DFT results

DFT-HSE06 gives the (001) surface of GdBi2O4I [P4/mmm] (ending in half a plane of I over Bi, from the bulk band edges) an electron affinity χ of 5.0 eV.

DFT-HSE06 predicts that the (010) surface of SrHfO3 [Pnma] (ending in SrO over O, from the bulk band edges) has an electron affinity χ of -0.8 eV.

DFT-r2SCAN predicts that the (010) surface plane of Gd2Ge2O7 [C2/m] (terminated by Gd over 2 O, from the bulk band edges) has an electron affinity χ of 1.1 eV.

DFT-HSE06 gives the (010) surface plane of AgLaSrTe3 [Cmcm] (terminated by Sr over 2 Te, from the bulk band edges) an electron affinity χ of 2.5 eV.

DFT-HSE06 predicts that the (010) surface of ZnBeSe2 [Pmc21] (ending in Se over Be, from the bulk band edges) has an electron affinity χ of 2.9 eV.

r2SCAN+U predicts that the (101) surface plane of high-temperature tetragonal NiLa2O4 (terminated by O over La, from the bulk band edges) has an electron affinity χ of 1.9 eV.

DFT-r2SCAN gives the (101) surface plane of RuNiHf2Sb2 [I-42d] (terminated by a half layer of HfSb over Ru, HfSb and Ni, from the bulk band edges) an electron affinity χ of 3.5 eV.

DFT-HSE06 gives the (001) surface plane of VCuO4 [Imma] (terminated by 2 O over V, from the bulk band edges) an electron affinity χ of 6.9 eV.